| compound | system | method | remark | result |
|---|---|---|---|---|
| amorphous SiO₂ with 4.1 OH per 100 Å² of surface | reaction Mo(CO)6 → Mo(CO)5* + CO, 1.45 nm² cell, gas at 10 Pa | transition-state theory on optB88-vdW//r2SCAN+rVV10 | r2SCAN+rVV10 missed its lab check on sticking probabilities; one patch of a glass that a learned potential made; the slab has a lower form | log10 of the net rate per site in s⁻¹, ignoring competing reactions (150 °C) -2.9; log10 of the net rate per site in s⁻¹, ignoring competing reactions (250 °C) -2.5; log10 of the net rate per site in s⁻¹, ignoring competing reactions (350 °C) -2.1; log10 of the net rate per site in s⁻¹, ignoring competing reactions (450 °C) -1.8 |
| amorphous HfO₂ with 6.7 OH per 100 Å² of surface | reaction [C4H9S]* + Hf(NEtMe)4 → NEtMe* + [C4H9S]Hf(NEtMe)3 (Hf(NEtMe)4 = tetrakis(ethylmethylamido)hafnium) at a full inhibitor layer of butanethiol (bound by BuSH + OH* → C4H9S* + H2O; 3.3 per nm²), less one molecule per cell,, 1.19 nm² cell, gas at 10 Pa | transition-state theory on optB88-vdW//r2SCAN+rVV10 | not checked against measurements; an unconfirmed saddle; one patch of a glass that a learned potential made; the separated products may be too high; with estimated vibrations | log10 of the net rate per site in s⁻¹, ignoring competing reactions (150 °C) -15.1; log10 of the net rate per site in s⁻¹, ignoring competing reactions (250 °C) -11.6; log10 of the net rate per site in s⁻¹, ignoring competing reactions (350 °C) -9.4 |
| AlN(0001) surface terminated by NH₂ on three quarters of the top Al and by NH₃ on the remaining quarter | reaction NH2* + aniline → NHPh* + NH3, 1.00 nm² cell, gas at 10 Pa | transition-state theory on rev-vdW-DF2//r2SCAN+rVV10 | this method missed its lab check on sticking probabilities; a higher saddle may lie on the way; other bonds change too; the polar slab has an unscreened field; the saddle may be that of another motion | log10 of the net rate per site in s⁻¹, ignoring competing reactions (150 °C) -15.6; log10 of the net rate per site in s⁻¹, ignoring competing reactions (250 °C) -12.7; log10 of the net rate per site in s⁻¹, ignoring competing reactions (350 °C) -10.7; log10 of the net rate per site in s⁻¹, ignoring competing reactions (450 °C) -9.3 |
| a-Si₃N₄ with 4.3 NH₂/nm² and 4.3 NH/nm² | reaction C2H3O2* + H2O → AcOH + OH* at a full inhibitor layer of acetic acid (bound by AcOH + NH2* → C2H3O2* + NH3; 4.3 per nm²), 1.16 nm² cell, gas at 10 Pa | transition-state theory on r2SCAN+rVV10 | this method missed its lab check on layers' densities and losses; its edge-sharing tetrahedra may be unusually reactive; one patch of a glass that a learned potential made; the loss may only thin the layer; the saddle covers only part of the step; the slab has a lower form; the top comes before the co-reactant splits | log10 of the net rate per site in s⁻¹, ignoring competing reactions (150 °C) -4.3; log10 of the net rate per site in s⁻¹, ignoring competing reactions (250 °C) -3.5; log10 of the net rate per site in s⁻¹, ignoring competing reactions (350 °C) -3.0; log10 of the net rate per site in s⁻¹, ignoring competing reactions (450 °C) -2.5 |
| clean (0001) surface of ruthenium | reaction Ru(acac)2(CO)2 → Ru(acac)(CO)2* + acac* (Ru(acac)2(CO)2 = bis(acetylacetonato)dicarbonylruthenium), 1.57 nm² cell, gas at 10 Pa | transition-state theory on r2SCAN+rVV10 | this method missed its lab check on sticking probabilities; a higher saddle may lie on the way; crowded by its periodic images; the adsorbed molecule has a nearly broken bond; the product can fall back, so it assumes a further step that takes 1 s; with estimated vibrations | log10 of the net rate per site in s⁻¹, ignoring competing reactions (150 °C) 1.3; log10 of the net rate per site in s⁻¹, ignoring competing reactions (250 °C) 1.3; log10 of the net rate per site in s⁻¹, ignoring competing reactions (350 °C) 1.3; log10 of the net rate per site in s⁻¹, ignoring competing reactions (450 °C) 1.3 |
| TiN (100), bare | reaction RuCp2 → C10H9Ru* + H* (by C-H scission, with the H going to the surface's N; RuCp2 = bis(cyclopentadienyl)ruthenium) at a full inhibitor layer of aniline (bound by aniline → C6H6N* + ½ H2; 4.5 per nm²), less one molecule per cell,, 1.78 nm² cell, gas at 10 Pa | transition-state theory on optB88-vdW//r2SCAN+rVV10 | not checked against measurements; the product can fall back, so it assumes a further step that takes 1 s; with estimated vibrations | log10 of the net rate per site in s⁻¹, ignoring competing reactions (150 °C) -27.2; log10 of the net rate per site in s⁻¹, ignoring competing reactions (250 °C) -22.0; log10 of the net rate per site in s⁻¹, ignoring competing reactions (350 °C) -19.4 |
| amorphous TiO₂ with 4.1 OH per 100 Å² of surface | reaction [C2H3O2]* + Ru(tmm)(CO)3 → [C2H3O2]Ru(tmm)(CO)2* + CO (Ru(tmm)(CO)3 = tricarbonyl(trimethylenemethane)ruthenium) at a full inhibitor layer of acetic acid (bound by AcOH + OH* → C2H3O2* + H2O; 4.1 per nm²), less one molecule per cell,, 1.46 nm² cell, gas at 10 Pa | transition-state theory on r2SCAN+rVV10 | not checked against measurements; an unconfirmed saddle; one patch of a glass that a learned potential made; with estimated vibrations | log10 of the net rate per site in s⁻¹, ignoring competing reactions (150 °C) -16.3; log10 of the net rate per site in s⁻¹, ignoring competing reactions (250 °C) -13.4; log10 of the net rate per site in s⁻¹, ignoring competing reactions (350 °C) -11.4 |
| Si(100)-(2×1), with one NH2 and one H on each dimer, and every NH2 on the same side of the row | reaction BuSH → SBu* + H* (by S-H scission, opening one of the surface's Si-Si bonds; BuSH = butanethiol), 1.18 nm² cell, gas at 10 Pa | transition-state theory on r2SCAN+rVV10 | this method missed its lab check on sticking probabilities; with estimated vibrations | log10 of the net rate per site in s⁻¹, ignoring competing reactions (150 °C) -16.2; log10 of the net rate per site in s⁻¹, ignoring competing reactions (250 °C) -13.5; log10 of the net rate per site in s⁻¹, ignoring competing reactions (350 °C) -11.7; log10 of the net rate per site in s⁻¹, ignoring competing reactions (450 °C) -10.5 |
| a-MoO₃ with 4.1 OH/nm² (Mo native oxide model) | reaction O-H* + HfCl4 → O-HfCl3* + HCl at a full inhibitor layer of acetic acid (bound by AcOH + OH* → C2H3O2* + H2O; 4.1 per nm²), less one molecule per cell,, 1.46 nm² cell, gas at 10 Pa | transition-state theory on HSE06-D3(BJ)//r2SCAN+rVV10 | not checked against measurements; a structure isn't fully relaxed; from a constrained structure, not a true saddle; one patch of a glass that a learned potential made; the reference layer relaxed to a lower form; the true top may be higher; with estimated vibrations | log10 of the net rate per site in s⁻¹, ignoring competing reactions (150 °C) 4.2; log10 of the net rate per site in s⁻¹, ignoring competing reactions (250 °C) 4.1; log10 of the net rate per site in s⁻¹, ignoring competing reactions (350 °C) 4.1 |
| disordered RuO2 layer on Ru(0001), with 3.8 OH per nm² (a model of ruthenium's native oxide) | reaction OH* + aniline → NHPh* + H2O, 1.57 nm² cell, gas at 10 Pa | transition-state theory on optB88-vdW//r2SCAN+rVV10 | r2SCAN+rVV10 missed its lab check on sticking probabilities; a lower path may exist; its electronic state is in doubt; no saddle was found; one patch of a glass that a learned potential made | log10 of the net rate per site in s⁻¹, ignoring competing reactions (150 °C) -2.5; log10 of the net rate per site in s⁻¹, ignoring competing reactions (250 °C) 1.2; log10 of the net rate per site in s⁻¹, ignoring competing reactions (350 °C) 2.9; log10 of the net rate per site in s⁻¹, ignoring competing reactions (450 °C) 3.0 |
| bare W(110) | reaction Hf(NMe2)4 → C8H23HfN4* + H* (by C-H scission; Hf(NMe2)4 = tetrakis(dimethylamido)hafnium) at a full inhibitor layer of HCOOH (bound by HCOOH → CHO2* + ½ H2; 7.4 per nm²), less one molecule per cell,, 1.48 nm² cell, gas at 10 Pa | transition-state theory on rev-vdW-DF2//r2SCAN+rVV10 | not checked against measurements; assumes that the H is carried off; with estimated vibrations | log10 of the net rate per site in s⁻¹, ignoring competing reactions (150 °C) -9.5; log10 of the net rate per site in s⁻¹, ignoring competing reactions (250 °C) -9.0; log10 of the net rate per site in s⁻¹, ignoring competing reactions (350 °C) -8.6 |
| clean (110) surface of molybdenum | reaction [C5H14NSi]* + GaCl3 → Cl* + [C5H14NSi]GaCl2* at a full inhibitor layer of (dimethylamino)trimethylsilane (bound by SiMe3(NMe2) → SiC5H14N* + ½ H2; 2.0 per nm²), 1.54 nm² cell, gas at 10 Pa | transition-state theory on rev-vdW-DF2//r2SCAN+rVV10 | not checked against measurements; an upper limit; other bonds change too; with estimated vibrations | log10 of the net rate per site in s⁻¹, ignoring competing reactions (150 °C) 4.3; log10 of the net rate per site in s⁻¹, ignoring competing reactions (250 °C) 4.2; log10 of the net rate per site in s⁻¹, ignoring competing reactions (350 °C) 4.2 |
| amorphous Al₂O₃ with 7.2 OH per 100 Å² of surface | reaction [C5H7O2]* + WCl5 → Cl* + [C5H7O2]WCl4* at a full inhibitor layer of acetylacetone (enol) (bound by Hacac + OH* → C5H7O2* + H2O; 3.6 per nm²), less one molecule per cell,, 1.11 nm² cell, gas at 10 Pa | transition-state theory on rev-vdW-DF2//r2SCAN+rVV10 | not checked against measurements; a surface atom is drawn up, over an unknown barrier; from a constrained structure, not a true saddle; includes a rearrangement of the surface; one patch of a glass that a learned potential made; the product can fall back, so it assumes a further step that takes 1 s; the slab has a lower form; with estimated vibrations | log10 of the net rate per site in s⁻¹, ignoring competing reactions (250 °C) -4.4; log10 of the net rate per site in s⁻¹, ignoring competing reactions (400 °C) -6.6; log10 of the net rate per site in s⁻¹, ignoring competing reactions (550 °C) -8.0 |
| clean C54-TiSi₂(001) surface | reaction MoCl5 → MoCl4* + Cl* at a full inhibitor layer of acetic acid (bound by AcOH → C2H3O2* + H*; 3.2 per nm²), 1.57 nm² cell, gas at 10 Pa | transition-state theory on r2SCAN+rVV10 | not checked against measurements; an unconfirmed saddle; other bonds change too; the slab has a lower form; with estimated vibrations | log10 of the net rate per site in s⁻¹, ignoring competing reactions (250 °C) 4.1; log10 of the net rate per site in s⁻¹, ignoring competing reactions (400 °C) 4.1; log10 of the net rate per site in s⁻¹, ignoring competing reactions (550 °C) 4.0 |
| bare Cu(111) | reaction CH3S* + H2O → MeSH + OH* at a full inhibitor layer of methanethiol (bound by MeSH → CH3S* + ½ H2; 6.1 per nm²), 1.48 nm² cell, gas at 10 Pa | transition-state theory on rev-vdW-DF2//r2SCAN+rVV10 | r2SCAN+rVV10 missed its lab check on layers' densities and losses; a higher saddle may lie on the way; a lower path may exist | log10 of the net rate per site in s⁻¹, ignoring competing reactions (150 °C) -7.4; log10 of the net rate per site in s⁻¹, ignoring competing reactions (250 °C) -5.7; log10 of the net rate per site in s⁻¹, ignoring competing reactions (350 °C) -4.7; log10 of the net rate per site in s⁻¹, ignoring competing reactions (450 °C) -4.0 |
| hydroxylated (0001) surface of wurtzite ZnO with 5.6 bridging OH groups per nm² | reaction aniline → NHPh* + H* (by N-H scission), 1.08 nm² cell, gas at 10 Pa | transition-state theory on optB88-vdW//r2SCAN+rVV10 | r2SCAN+rVV10 missed its lab check on sticking probabilities; includes a rearrangement of the surface; the polar slab has an unscreened field; the product can fall back, so it assumes a further step that takes 1 s | log10 of the net rate per site in s⁻¹, ignoring competing reactions (150 °C) -3.8; log10 of the net rate per site in s⁻¹, ignoring competing reactions (250 °C) -3.4; log10 of the net rate per site in s⁻¹, ignoring competing reactions (350 °C) -4.8; log10 of the net rate per site in s⁻¹, ignoring competing reactions (450 °C) -6.1 |
| clean (0001) surface of cobalt | reaction [C2H5O]* + Ru(EtCp)2 → EtCp* + [C2H5O]Ru(EtCp) (Ru(EtCp)2 = bis(ethylcyclopentadienyl)ruthenium) at a full inhibitor layer of ethanol (bound by EtOH → C2H5O* + ½ H2; 5.4 per nm²), less one molecule per cell,, 1.47 nm² cell, gas at 10 Pa | transition-state theory on optB88-vdW//r2SCAN+rVV10 | not checked against measurements; a lower path may exist; from a constrained structure, not a true saddle; the final products' energy is unknown; the reference layer relaxed to a lower form; with estimated vibrations | log10 of the net rate per site in s⁻¹, ignoring competing reactions (150 °C) -37.8; log10 of the net rate per site in s⁻¹, ignoring competing reactions (250 °C) -30.8; log10 of the net rate per site in s⁻¹, ignoring competing reactions (350 °C) -26.1 |